DFT results

| crystal | system | functional | remark | result |
|---|---|---|---|---|
| (11-20)-oriented α-AlF3 | reaction Al* + 3 F* + 3 Hacac(g) → Al vacancy + Al(acac)3(g) + 3 HF(g) at a top Al atom (originally bonded to 5 F), 1.39 nm² supercell | ωB97M-V//r2SCAN+rVV10 | r2SCAN+rVV10 missed its lab check on which materials etch | overall reaction energy, normalized per atom removed 2.72 eV |
| a-InGaZnO4 model prepared by cooling at 3 K/ps | O atom (bonded to 2 In, 1 Ga and 1 Zn at 1.86 to 2.27 Å), melt-quench model no. 4, without defects | LAK on r2SCAN geometries | such values missed their lab check; a learned potential made the glass | ¹⁷O quadrupole coupling C_Q (eQV_zz/h) -2.34 MHz |
| dried a-SiO2 with strained, exposed Si sites and 1.4 free OH/nm² | reaction O-H* + SiMe3(NMe2) → O-SiMe3* + HNMe2 (SiMe3(NMe2) = (dimethylamino)trimethylsilane), surface cell area 1.45 nm² | rev-vdW-DF2//r2SCAN+rVV10 | not checked against measurements; one patch of a glass that a learned potential made; the slab has a lower form | energy change of reaction from isolated reactants to adsorbed products -1.37 eV; ΔE_rxn (separated reactants → separated products) -0.96 eV; reaction energy for desorption of the gaseous product 0.41 eV |
| gas-phase dissociative ionization e⁻ + SnCl3(OSiMe3) → SnCl2(OSiMe3) + Cl⁺ + 2 e⁻ | - | ωB97M-V//ωB97X-D3(BJ) | not checked against measurements | thermochemical onset at 0 K 16.63 eV |
| otherwise hydrogen-terminated Si(001) 2x1 surface with non-rebonded SB-type steps | reaction Si2H6(g) → SiH3* + SiH3* (dissociative adsorption) at two neighbouring atoms of a step's edge (bare Si and bare Si), 4.73 nm² supercell | RPBE//r2SCAN+rVV10 | not checked against measurements | adsorption energy of the reactant before it reacts (negative values mean binding) 0.44 eV; energy change on going from the separated reactants to the product -1.45 eV |
| oxygen interstitial close to the amorphous Al2O3/amorphous InGa3Zn2O8 interface | 6.4 Å into the amorphous InGa3Zn2O8 from interface 2, bonded to 1 O at charge +2, bonded to 1 Ga + 2 In + 1 Zn at charge -2 | HISS | one site in one model; the defect moves or rebonds away from this site; the same calculation in HSE06 missed its lab check | effective correlation energy U (negative for negative-U behavior), charge state +1 0.25 eV; effective correlation energy U (negative for negative-U behavior), charge state 0 1.31 eV; effective correlation energy U (negative for negative-U behavior), charge state -1 -1.28 eV |
| amorphous Ga-Zn oxide (Ga:Zn = 1:1) | O atom (bonded to 4 Zn; 3.01 Å from the defect) at an O vacancy (charge 0; the missing O was bonded to 2 Ga and 1 Zn; nearest metals Zn at 1.6 Å, Ga at 1.6 Å, Ga at 2.7 Å, Zn at 3.7 Å and Ga at 3.7 Å) | r²SCAN | not checked against measurements; a learned potential made the glass; with the core hole its sign may differ | O 1s binding energy shift in the initial-state approximation, relative to the O mean in the pristine film -0.12 eV; initial-state chemical shift of the O 1s XPS binding energy from the same atom's defect-free value 0.07 eV |
| amorphous Al2O3 with 7.2 OH per nm² | reaction [C6H6N]* + MoO2Br2 → Br* + [C6H6N]MoO2Br at a full inhibitor layer of aniline (bound by aniline + OH* → C6H6N* + H2O; 4.5 per nm²), 1.11 nm² cell | r2SCAN+rVV10 | not checked against measurements; one patch of a glass that a learned potential made; the slab has a lower form | ΔE_rxn (separated reactants → separated products) 0.43 eV |
| symmetric [1-100] tilt GB on the (33-65) plane in hcp Ru | - | RPBE | the same calculation in r2SCAN missed its lab check | interfacial energy of the grain boundary 1.730 J/m^2 |
| gas-phase reaction Ni(CH2CHCH2)Cp → Ni(CH2CHCH2) + Cp | - | rev-vdW-DF2//PBE0-D3(BJ) | not checked against measurements | reaction enthalpy at 298 K 401.1 kJ mol⁻¹ |
| freestanding WS2 monolayer with adsorbed TiCl4 | 0.72 intact molecules per nm² | RPBE-D3//r2SCAN+rVV10 | not checked against measurements | adsorption energy E_ads (negative = exothermic) -0.50 eV |
| an isolated pair of neutral Ti and Fe atoms | lowest electronic state found, head-on collision, by centre-of-mass energy | scalar-relativistic ωB97M-V | not checked against measurements | minimum internuclear distance at a collision energy of 1000 eV 0.507 Å; minimum internuclear distance at a collision energy of 3000 eV 0.341 Å |